First-principles data

crystal, space group, case, method, remark, "shortest Rh-Rh distance (among the unstrained crystal's neighbours, at the highest stress) [Å]", "longest Rh-Rh distance (among the unstrained crystal's neighbours, at the highest stress) [Å]"
Rh, No. 225, "in tension along [221], other stresses relaxed", DFT-r2SCAN, past the first instability in r2SCAN, 2.66, 2.96